Calculated properties

compound  symmetry  functional  max. atomic spin moment ms [μB]
La2Fe2Zn3Pb  Cmcm  GGA-PBE  2.270